Task: estimate the PBE result for a film, in (110) orientation, of calcium (approx. thickness 10 Å, La instead of the outermost Ca).
Answer: density of states within about 0.2 eV of the Fermi level 2.300 states/eV per atom

Task: estimate the HSE06 result for KRbTa2O6 [C2/m, No. 12].
Answer: computed band gap 5.11 eV